Simulation summary

compound	space group	system	functional	remark	result
rhombohedral CuK2RbCsAs2	R3m, No. 160	-	HSE06	-	magnetic moment 0.14 μB/atom
chalcopyrite AgAlSe2	I-42d	+2% uniaxial strain along [100]	r2SCAN	without LO-TO splitting	highest zone-center phonon 361 cm-1
tetragonal Al2Ni3CuHf2	P-4m2, No. 115	-	PBEsol	-	formation energy -0.57 eV/atom
CaIn2P2	R-3m	-	TASK	-	computed smallest direct gap 1.592 eV
tetragonal GaAlTa8Ge2	P422, No. 89	under biaxial strain of +2.4% in the (001) plane	PET-OMAD-S (machine-learned potential)	without LO-TO splitting	highest zone-center phonon 428 cm-1
cubic In2Ni6N	Fm-3m, No. 225	-	PBEsol	-	bulk modulus 180 GPa
CaNiSiGe2	I4mm	-	AM05	-	computed band gap 0.00 eV
rhombohedral magnesium hafnate	R-3, No. 148	-	HSE06	-	density 7.250 g/cm³; mean distance to the nearest neighbour 2.036 Å; lattice constant a 5.308 Å; lattice constant c 14.12 Å; mean distance from Hf to its 6 nearest neighbours 2.096 Å
rhombohedral Cd4BeS2Te3	R3m, No. 160	-	EV93	-	hole mass (harmonic mean over directions) 0.346 m_e
trigonal Hg2Cd2Se3Te	P3m1, No. 156	-	Stillinger-Weber (force field)	-	bulk modulus 49 GPa
TaRuCu	I4mm	-	optB88-vdW	-	formation energy -0.16 eV/atom
rhombohedral ScMgS2	R-3m, No. 166	-	PET-OMAD-S (machine-learned potential)	-	elastic constant C44 64.56 GPa; Poisson's ratio (Hill average) 0.261; longitudinal speed of sound in a polycrystal 6.928 km/s; transverse speed of sound in a polycrystal 3.940 km/s; elastic Debye temperature 504.6 K
rhombohedral IrRbS2	R-3m, No. 166	-	WC	-	hole mass (harmonic mean over directions) 0.809 m_e
A15 PdTi3	-	-	r2SCAN	-	electron-phonon coupling constant λ 0.762; electrons' mean free path at 300 K 1.515 nm
NiWO4	P2/c	+3% biaxial strain in the (100) plane	PBEsol	not the ground state	magnetic moment 0.33 μB/atom
rhombohedral ordered Ga0.5In0.5Se	R3m, No. 160	-	vdW-DF-cx	without LO-TO splitting	highest zone-center phonon 176 cm-1